Calculated properties

[scalar-relativistic r2SCAN] isolated V⁰–Fe⁰ atom pair, lowest electronic state found, unrestricted calculation: twice the total spin projection (2S_z) at 0.5 Å = 1, twice the total spin projection (2S_z) at 0.6 Å = 1, twice the total spin projection (2S_z) at 0.7 Å = 1, twice the total spin projection (2S_z) at 0.8 Å = 1, twice the total spin projection (2S_z) at 0.9 Å = 1, twice the total spin projection (2S_z) at 1 Å = 1
[scalar-relativistic MP2] an isolated pair of neutral Mg and Tc atoms, lowest electronic state found, spin-unrestricted (remark: unlike r2SCAN's): twice the total spin projection (2S_z) at 0.6 Å = 3, twice the total spin projection (2S_z) at 2.2 Å = 5
[scalar-relativistic r2SCAN] an isolated pair of neutral H and Os atoms, lowest electronic state found, spin-unrestricted: twice the total spin projection (2S_z) at 0.07 Å = 3, twice the total spin projection (2S_z) at 0.1 Å = 3, twice the total spin projection (2S_z) at 0.125 Å = 3, twice the total spin projection (2S_z) at 0.15 Å = 3, twice the total spin projection (2S_z) at 0.2 Å = 3, twice the total spin projection (2S_z) at 0.25 Å = 3
[scalar-relativistic r2SCAN] isolated In⁰–Hf⁰ atom pair, lowest electronic state found, unrestricted calculation: twice the total spin projection (2S_z) at 1.5 Å = 3, twice the total spin projection (2S_z) at 1.6 Å = 3, twice the total spin projection (2S_z) at 1.8 Å = 1
[scalar-relativistic LDA] an isolated pair of neutral C and Mg atoms, lowest electronic state found, spin-unrestricted (remark: unlike r2SCAN's): twice the total spin projection (2S_z) at 0.7 Å = 0.00, twice the total spin projection (2S_z) at 1.1 Å = 0.00
[scalar-relativistic r2SCAN] isolated Hf⁰–Re⁰ atom pair, lowest electronic state found, unrestricted calculation (remark: spin-contaminated, so the true ground state's may differ): twice the total spin projection (2S_z) at 0.45 Å = 1, twice the total spin projection (2S_z) at 0.5 Å = 1, twice the total spin projection (2S_z) at 2 Å = 1
[scalar-relativistic r2SCAN] isolated Ni⁰–Ag⁰ atom pair, lowest electronic state found, unrestricted calculation: twice the total spin projection (2S_z) at 2.2 Å = 1
[scalar-relativistic LDA] isolated Ge⁰–Lu⁰ atom pair, lowest electronic state found, unrestricted calculation (remark: unlike r2SCAN's): twice the total spin projection (2S_z) at 2.4 Å = 1
[scalar-relativistic ωB97M-V] an isolated pair of neutral F and W atoms, lowest electronic state found, spin-unrestricted (remark: unlike r2SCAN's): twice the total spin projection (2S_z) at 1.6 Å = 3
[scalar-relativistic r2SCAN] isolated C⁰–Tl⁰ atom pair, lowest electronic state found, unrestricted calculation: twice the total spin projection (2S_z) at 0.5 Å = 1, twice the total spin projection (2S_z) at 0.6 Å = 1, twice the total spin projection (2S_z) at 0.7 Å = 1, twice the total spin projection (2S_z) at 0.8 Å = 1, twice the total spin projection (2S_z) at 0.9 Å = 1, twice the total spin projection (2S_z) at 1 Å = 1
[scalar-relativistic ωB97M-V] isolated Mg⁰–Cd⁰ atom pair, lowest electronic state found, unrestricted calculation (remark: unlike r2SCAN's): twice the total spin projection (2S_z) at 0.45 Å = 0.00, twice the total spin projection (2S_z) at 0.8 Å = 0.00, twice the total spin projection (2S_z) at 1.5 Å = 0.00, twice the total spin projection (2S_z) at 1.6 Å = 0.00
[scalar-relativistic MP2] isolated S⁰–Rh⁰ atom pair, lowest electronic state found, unrestricted calculation (remark: unlike r2SCAN's): twice the total spin projection (2S_z) at 0.9 Å = 1, twice the total spin projection (2S_z) at 1.4 Å = 1, twice the total spin projection (2S_z) at 1.5 Å = 1